Calculated properties

formula; symmetry; case; functional; remark; result; measured
tetragonal AgLaCuGa2; I-4m2; fixed MgLaCuGa2 cell; SOGGA11; -; near-Fermi-level density of states (DOS, window half-width ≈ 0.2 eV) 0.768 states/eV per atom; -
hexagonal La3CuAl3Ge2; P-62m; -; HISS+SOC; -; near-Fermi-level density of states (DOS, window half-width ≈ 0.2 eV) 0.397 states/eV per atom; -
RuRh4Al5; P4/mmm; on the lattice of RuCo4Al5; WC; -; near-Fermi-level density of states (DOS, window half-width ≈ 0.2 eV) 0.204 states/eV per atom; -
Ta2Nb2CN; P-3m1; on the lattice of Ta2Mo2CN; GGA-PBEsol; -; "near-Fermi-level density of states (DOS, window half-width ≈ 0.2 eV) 0.352 states/eV per atom; directionally averaged bare plasma frequency 5.072 eV; ab-plane unscreened plasma frequency 4.903 eV; free-carrier plasma energy in the c direction 5.392 eV; ρ_0λ averaged over transport directions 11.52 10⁻¹⁶ Ω m²; basal-plane ρλ 11.87 10⁻¹⁶ Ω m²"; -
orthorhombic NiAuIn; Imma; -; LDA; -; near-Fermi-level density of states (DOS, window half-width ≈ 0.2 eV) 0.437 states/eV per atom; -
Mg5TiGa2; C222; -; GGA-PBEsol; -; "near-Fermi-level density of states (DOS, window half-width ≈ 0.2 eV) 0.680 states/eV per atom; spin polarization near the Fermi level 13.49 %; largest local spin magnetic moment μ_spin 0.735 μB"; -
ScAlSi; I4/mmm; on the lattice of ScAlGe; rVV10; -; near-Fermi-level density of states (DOS, window half-width ≈ 0.2 eV) 0.451 states/eV per atom; -
orthorhombic TiRu3Al2; Cmmm; -; WC; -; near-Fermi-level density of states (DOS, window half-width ≈ 0.2 eV) 0.744 states/eV per atom; -
tetragonal Fe6AlGe; P4/mmm; -; GGA-PBEsol; -; "near-Fermi-level density of states (DOS, window half-width ≈ 0.2 eV) 0.552 states/eV per atom; spin polarization near the Fermi level -53.36 %; isotropic shear modulus μ (Hill approximation) 79.31 GPa; Young's modulus E in the Hill approximation 210.2 GPa; single-crystal elastic constant C11 245.1 GPa; single-crystal elastic constant C12 179.2 GPa"; -
tetragonal Zr2Ga; I4/mmm; -; GGA-PBEsol; -; "near-Fermi-level density of states (DOS, window half-width ≈ 0.2 eV) 0.908 states/eV per atom; Fermi velocity averaged over the Fermi surface 3.644 10⁵ m/s; directionally averaged bare plasma frequency 4.638 eV; ab-plane unscreened plasma frequency 4.896 eV; free-carrier plasma energy in the c direction 4.075 eV; ρ_0λ averaged over transport directions 11.20 10⁻¹⁶ Ω m²"; -
HfZr3Pd2; P4mm; at 4 GPa; WC; -; near-Fermi-level density of states (DOS, window half-width ≈ 0.2 eV) 0.691 states/eV per atom; -
cubic AuCu; Pm-3m; -; HSE; -; near-Fermi-level density of states (DOS, window half-width ≈ 0.2 eV) 0.230 states/eV per atom; -
tetragonal NiCuIn4; P4/mmm; -; r2SCAN+SOC; -; near-Fermi-level density of states (DOS, window half-width ≈ 0.2 eV) 0.343 states/eV per atom; -
ScNi4In; F-43m; -; GGA-PBEsol; -; "near-Fermi-level density of states (DOS, window half-width ≈ 0.2 eV) 0.739 states/eV per atom; directionally averaged bare plasma frequency 3.334 eV; ρ_0λ averaged over transport directions 12.32 10⁻¹⁶ Ω m²"; -
tetragonal W3Cr5; P4/mmm; -; AM05; -; near-Fermi-level density of states (DOS, window half-width ≈ 0.2 eV) 0.604 states/eV per atom; -
rhombohedral Hf2Mn3Ga; R-3m; biaxially strained by +0.5% in the (0001) plane; LDA; -; "near-Fermi-level density of states (DOS, window half-width ≈ 0.2 eV) 1.025 states/eV per atom; E(ε) − E(0) 0.730 meV/atom; ⟨σ_∥⟩ (tension positive) 1.911 GPa"; -
tetragonal CaAlYZn; P4mm; -; LAK; -; "near-Fermi-level density of states (DOS, window half-width ≈ 0.2 eV) 0.483 states/eV per atom; Fermi velocity averaged over the Fermi surface 4.670 10⁵ m/s"; -
orthorhombic PbSi4C; Imm2; -; HSE; -; near-Fermi-level density of states (DOS, window half-width ≈ 0.2 eV) 0.228 states/eV per atom; -
rhombohedral CdCo3O4; R-3m; -; WC; not the ground state; "near-Fermi-level density of states (DOS, window half-width ≈ 0.2 eV) 1.186 states/eV per atom; spin polarization near the Fermi level -82.38 %; largest local spin magnetic moment μ_spin 2.550 μB"; -
Cu2In2B; Immm; -; GGA-PBEsol; -; near-Fermi-level density of states (DOS, window half-width ≈ 0.2 eV) 0.361 states/eV per atom; -
orthorhombic copper(II) telluride; -; -; HSE06+D3(BJ); doubtful; near-Fermi-level density of states (DOS, window half-width ≈ 0.2 eV) 0.283 states/eV per atom; -
tetrataenite (NiFe); -; uniaxial [100] strain of -3%; r2SCAN+SOC; -; "near-Fermi-level density of states (DOS, window half-width ≈ 0.2 eV) 0.590 states/eV per atom; largest local spin magnetic moment μ_spin 2.887 μB; maximum on-site orbital magnetic moment (absolute value) 0.045 μB"; unstrained Fe0.5Ni0.5 (alloy, Fm-3m): ordered moment 2.6 μB (for Fe, neutron diffraction and magnetometry)
rhombohedral BaPdCuGa; R3m; biaxially strained by +3% in the (0001) plane; r²SCAN; -; "near-Fermi-level density of states (DOS, window half-width ≈ 0.2 eV) 0.552 states/eV per atom; Fermi velocity averaged over the Fermi surface 5.361 10⁵ m/s; E(ε) − E(0) 20.12 meV/atom; ⟨σ_∥⟩ (tension positive) 4.441 GPa"; -
V2MoCr; F-43m; -; vdW-DF-cx; -; "near-Fermi-level density of states (DOS, window half-width ≈ 0.2 eV) 0.909 states/eV per atom; Fermi velocity averaged over the Fermi surface 4.829 10⁵ m/s"; -
A15 Cr3Ge; -; biaxially strained by -4.5% in the (111) plane; r²SCAN; -; "near-Fermi-level density of states (DOS, window half-width ≈ 0.2 eV) 0.703 states/eV per atom; E(ε) − E(0) 78.34 meV/atom; ⟨σ_∥⟩ (tension positive) -25.30 GPa"; -
tetragonal BaCdIn3; I-4m2; uniaxial [100] strain of -1%; GGA-PBEsol; -; "near-Fermi-level density of states (DOS, window half-width ≈ 0.2 eV) 0.314 states/eV per atom; E(ε) − E(0) 0.369 meV/atom; uniaxial stress σ (positive in tension) -0.543 GPa"; -
hcp Al; P63/mmc; -; LDA; -; "near-Fermi-level density of states (DOS, window half-width ≈ 0.2 eV) 0.406 states/eV per atom; Fermi velocity averaged over the Fermi surface 15.11 10⁵ m/s"; -
tetragonal TiCoAl5; P4/mmm; -; WC; -; near-Fermi-level density of states (DOS, window half-width ≈ 0.2 eV) 0.398 states/eV per atom; -
monoclinic Nb6Cr; C2/m; +1% [100] uniaxial strain, lateral dimensions fixed; HSE12s; -; "near-Fermi-level density of states (DOS, window half-width ≈ 0.2 eV) 0.929 states/eV per atom; E(ε) − E(0) 1.251 meV/atom; uniaxial stress σ (positive in tension) 2.583 GPa"; -
rhombohedral AgCuBr6; R-3; -; LDA; -; "near-Fermi-level density of states (DOS, window half-width ≈ 0.2 eV) 1.167 states/eV per atom; isotropic shear modulus μ (Hill approximation) 3.84 GPa; Young's modulus E in the Hill approximation 11.04 GPa; single-crystal elastic constant C11 37.28 GPa; single-crystal elastic constant C12 21.10 GPa; single-crystal elastic constant C13 29.29 GPa"; -
HfPtSe3Te; P3m1; -0.75% biaxial strain in the (0001) plane; LDA+SOC; -; near-Fermi-level density of states (DOS, window half-width ≈ 0.2 eV) 0.241 states/eV per atom; -
Ca2Rh3Ni; R-3m; -2% uniaxial strain along [1-100]; r2SCAN+rVV10; -; "near-Fermi-level density of states (DOS, window half-width ≈ 0.2 eV) 0.809 states/eV per atom; E(ε) − E(0) 3.387 meV/atom; uniaxial stress σ (positive in tension) -3.243 GPa"; -